DFT-LDA predicts that a (001) thin film of Mo4Ta3 (about 11 Å thick ({100} on the underlying cubic axes), with Nb for the outermost Mo) has a density of electronic states g(E) within roughly 0.2 eV on either side of the Fermi level of 1.145 states/eV per atom.
HSE06 hybrid DFT gives a neutral K interstitial (K_i) in AgKSiF6 [P312] (27-atom cell, from the pure elements) (remark: doubtful: it includes the strain energy of another functional's geometry) an E_form of -0.4 eV.
DFT (PBEsol) predicts that S substituting for Cl in Rb2AuCl [R-3m] (1 in 7) has a theoretical widest gap in the density of states around EF of 2.444 eV and a theoretical occupied-unoccupied gap of 0.136 eV.
DFT (PBEsol) predicts that CoFe3Mn [Cm] has a density of electronic states g(E) within roughly 0.2 eV on either side of the Fermi level of 1.238 states/eV per atom, a spin polarization near the Fermi level of 19.12 %, a Hill-averaged shear modulus GH of 101.8 GPa, a Young's modulus E in the Hill approximation of 263.5 GPa, a largest local magnetic moment (spin contribution) of 2.305 μ_B and a νH of 0.294.
BLYP predicts that a Nb-for-Zr substitution (Nb_Zr) (next to 12 Al and 4 Zr) in Al8Zr3Y [R3m] (1 in 12) has a density of electronic states g(E) within roughly 0.4 eV on either side of the Fermi level of 0.422 states/eV per atom.
DFT-LDA predicts that the PbAgCe(10-10) surface [P63mc] (8.4 Å film) has a total magnetic moment per atom of 0.3 μB per atom.
DFT (PBEsol) predicts that Br substituting for Te in Ag2HgGeS2Te2 [Fmm2] (1 in 8) has a lattice constant a of 8.351 Å, a lattice parameter b of 8.690 Å, a unit cell dimension c of 11.82 Å, an average distance from the dopant site to its 4 nearest neighbors of 2.957 Å and a volume change per atom of 0.504 %.
DFT (PBEsol) predicts that P substituting for Si (site 5 of 6) in Sn2Ge2Si3 [P1] (1 in 12) (remark: doubtful) has a substitutional energy of 0.1 eV.
DFT (PBEsol) gives Al substituting for Sn in TaSn2 [I4/mcm] (1 in 16) a density of electronic states g(E) within roughly 0.4 eV on either side of the Fermi level of 0.527 states/eV per atom.
DFT (PBEsol) gives a neutral missing Co atom (v_Co) (site 2 of 4) in NiCo7Fe8 [I4/mmm] (32-atom cell, from the pure elements) an E_form of 1.6 eV.
HSE12s predicts that a (110) thin film of FeNi (about 10 Å thick ({110} on the underlying cubic axes), with Co for the outermost Fe) has a total magnetic moment per atom of 2.0 μB per atom.
r2SCAN meta-GGA gives As substituting for P in BaMnP2S8 [P-3] (1 in 6) a net spin magnetization integrated over the cell of 9 μ_B and a largest local magnetic moment (spin contribution) of 3.133 μ_B.
HSE06 hybrid DFT gives Se substituting for Cl (site 2 of 2) in Cs4Cl3Br [Cmmm] (1 in 12) a lattice constant a of 10.08 Å, a lattice parameter b of 14.29 Å, a unit cell dimension c of 5.067 Å, an average distance from the dopant site to its 6 nearest neighbors of 3.684 Å and a volume change per atom of 1.115 %.
HSEsol predicts that the In2AgSc3(10-10) surface [P-3m1] (4.3 Å film) has a WF of 3.6 eV.
r²SCAN+SOC gives Cs substituting for Ba in BaAg2In2 [Cmme] (1 in 6) (remark: doubtful: it includes the strain energy of another functional's geometry) a substitutional energy of 1.8 eV.
HSE06 hybrid DFT gives a Nb-for-Ta substitution (Nb_Ta) in AlCoIrTa [P4mm] (1 in 8) a density of electronic states g(E) within roughly 0.4 eV on either side of the Fermi level of 0.416 states/eV per atom.
N12 predicts that LaSeS [Cm] has a cell volume per atom of 27 Å³ per atom.
HSE06+D3(BJ) gives a neutral missing I atom (v_I) in LaF2I [R-3m] (32-atom cell) a theoretical widest gap in the density of states around EF of 2.832 eV, a theoretical occupied-unoccupied gap of 1.323 eV, a net spin magnetization integrated over the cell of 1 μ_B and a largest local magnetic moment (spin contribution) of 0.063 μ_B.
SevenNet-0 (machine-learned potential) predicts that the Al4RhY2Ge2(100) surface [I4/mmm] (8.3 Å film) has a surface formation energy of 1.0 J m-2.
r2SCAN meta-GGA gives CrIr6Pd [P4/mmm] a lattice constant a of 3.834 Å, a unit cell dimension c of 7.689 Å, a ρ_calc of 19.27 g/cm³, an average nearest-neighbour interatomic distance of 2.684 Å and an average distance from Ir to its 12 nearest neighbors of 2.714 Å.
SevenNet-l3i5 (machine-learned potential) predicts that Np2SO [P4/mmm] has a Hill-averaged shear modulus GH of 38.37 GPa, a Young's modulus E in the Hill approximation of 103.7 GPa, a mixing energy relative to NpS and NpO in the Fm-3m structure of 363.6 meV/atom, a νH of 0.351, an isotropic aggregate VP of 3.859 km s⁻¹ and a vt (polycrystal) of 1.848 km s⁻¹.
DFT (PBEsol) predicts that the ZnHg2Te3(100) surface [I-4m2] (9.0 Å film) has a surface formation energy of 0.2 J m-2.
HSE06 hybrid DFT predicts that the (010) surface of Al2Te3 [Cc] (12.7 Å film) has a valence band maximum below the vacuum level of 5.6 eV.
HSE06 hybrid DFT gives the ZrSc3(110) surface [P4/mmm] (6.8 Å film) a theoretical bandgap energy of 0.0 eV.